Calculated properties

SiO2(101) (α-cristobalite, 4.9 single silanols/nm²), band of the Si-O stretch of OH bonded to Si (2 modes per cell) at the reacting site after the step O-HfI3* + NH3 → O-HfI2(NH2)* + HI (earlier: HfI4 binds at O-H and loses I as HI), computational cell 1.6 nm² in area
functional: DFT (PBEsol)
remark: such values missed their lab check in r2SCAN+rVV10; another conformer than in r2SCAN+rVV10; the product may have lower forms
intensity-weighted harmonic frequency ΣI_iω_i/ΣI_i: 959 cm^-1